Calculated properties

[DFT-r2SCAN] non-crystalline Ga-Zn oxide of metal composition Ga:Zn = 1:2, O atom (bonded to 1 Ga and 2 Zn; to 1 Ga and 3 Zn without the defect; 3.84 Å from the defect) at interstitial H (charge +1; as a hydroxyl; nearest metals Ga at 2.4 Å, Zn at 2.5 Å, Zn at 2.5 Å, Zn at 2.7 Å and Zn at 2.7 Å) (remark: not checked against measurements; a learned potential made the glass; includes a lasting rearrangement of the glass; without the cell's charged background, about 0.2 eV higher per unit of positive charge; with the core hole its sign may differ): O 1s binding energy shift in the initial-state approximation, relative to the O mean in the pristine film = -0.29 eV, initial-state chemical shift of the O 1s XPS binding energy from the same atom's defect-free value = -0.43 eV
[HISS] interstitial oxygen close to the interface between HfO2 and GaN(0001), 5.4 Å into the GaN from interface 2, the N face, (000-1), of GaN against HfO2, bonded to 4 Ga at charge +2, bonded to 2 Ga + 1 N at charge 0 (remark: one site in one model; a metastable level in HSE06; includes a wider rearrangement of the stack; the defect moves or rebonds away from this site; the same calculation in HSE06 missed its lab check): (+2/+1) charge transition level above the VBM of GaN = 1.89 eV, (+1/0) charge transition level above the VBM of GaN = 1.78 eV
[DFT-HSE06] A-La2O3, N_O-Si_La complex, charge +1, spin 1/2, on the O site with 6 La at a mean 2.73 Å, about Cs symmetry, nucleus: N with 5 La at 2.41 to 2.75 Å, part of the defect and with the most spin (remark: this charge is never the stable one): p contribution to the site's PAW-sphere spin magnetisation = 0.540 electrons
[DFT-PBEsol] a-HfO2 surface at a coverage of 6.7 OH/nm², band of the antisymmetric Hf-O stretch of O bonded to two Hf (one mode per cell) at the reacting site before the step O-HfCl3* + H2O → O-HfCl2(OH)* + HCl (earlier: HfCl4 binds at O-H and loses Cl as HCl), 1.2 nm² cell (remark: one small patch, and a learned potential made the glass): mean length of the bonds involved in the stretch = 1.908 angstrom
[DD-PBE0 on HSE06 geometries] 2H-AlN, Hf_Al-Zn_Al complex, charge +1, spin 1/2, about Cs symmetry, nucleus: Hf with 5 N at 2.02 to 2.94 Å, part of the defect, 4.98 Å from the atom with the most spin: Voronoi spin population of the atom = 0.003 electrons
[HSE06 on r2SCAN+rVV10 geometries] monoclinic (P21/c) ZrO2 with Y on 6.25% of the cation sites and Cl on 3.12% of the anion sites, stress-free, one quasi-random Zr30Y2O62Cl2 cell (remark: not checked against measurements): energy relative to the polar orthorhombic Pca2_1 phase = -62.4 meV per formula unit
[ωB97M-V/SMD//B3LYP-D4] the aqueous cleavage of the Si-O bond of Si(OH)3-OSn(OH)3 (a cluster model of a silicate of Sn) by HF, 3 further explicit waters, etchant at 1 mol/L, associative path (remark: this method missed its lab check; includes the metal's uptake of water; the metal may hold too few waters; forms with a further bridge, which can be much lower, were left out): activation free energy from the separated reactants to the first transition state (Si–F bond formation) at 25 °C = -9.9 kJ/mol, ΔG of the first intermediate (adduct) vs. separated reactants at 25 °C = -17.0 kJ/mol, Gibbs free energy of TS2 (2 H transfers) relative to the separated reactants at 25 °C = 3.6 kJ/mol, ΔG of the second intermediate vs. separated reactants (adduct, 25 °C) = -39.1 kJ/mol, Gibbs energy ΔG of the Si–O bond-breaking transition state TS3 at 25 °C referenced to infinitely separated reactants = -21.4 kJ/mol
[ωB97M-V/SMD//B3LYP-D4] second intermediate in the aqueous oxidation of the In-Sb bond of In(OH)2(H2O)-SbH2 (a cluster model of InSb) by Br2, 3 further explicit waters, etchant at 1 mol/L, multistep oxidation; at this point: with the bond whole and no new group other than water on the metal after the oxidant has split: WBI of the In–Sb bond to the leaving group = 0.36, IAO-derived charge of the indium center = 1.49 e, leaving-antimony IAO charge = 0.78 e
[CCSD(T)//ωB97X-D3(BJ)] the gas-phase dissociative ionization e⁻ + Fe(CO)5 → Fe(CO)4⁺ + CO + 2 e⁻ (remark: a large triples correction; a ground state's spin is unsure): thermodynamic energy threshold E_thr at 0 K = 9.30 eV
[optB88-vdW//rev-vdW-DF2] adsorbed NH2 on Ir(111) (cyclopentadienyl precoverage 1.9 nm⁻²), 1.61 nm² cell (remark: the same calculation in rev-vdW-DF2 missed its lab check on clean surfaces; the layer rearranges into a lower form than its reference; the clean surface's cell may differ in width): adsorption energy difference from the bare surface (positive if weaker) = 0.28 eV
[rev-vdW-DF2] clean Mo(110) surface, band of the symmetric Mo-C stretch of CH2 bonded to C and three Mo (mixed with the skeletal bend at CH2 bonded to C and three Mo; skeletal bend at Mo bonded to C and 10 Mo; one mode per cell) at the reacting site after the step ZnEt2 → ZnEt* + Et*, 1.1 nm² cell (remark: the product may have lower forms): mean length of the bonds involved in the stretch = 2.287 angstrom
[DD-r2SCAN] sapphire (Al2O3), C_Al-V_O complex, net spin 0 μB at charge +3 and 1 μB at charge +2, in a metastable form at charge +3 (remark: one charge is never the lowest (negative U); such values missed their lab check): emission bandwidth at 0 K for hole capture by a center of charge +2 = 0.98 eV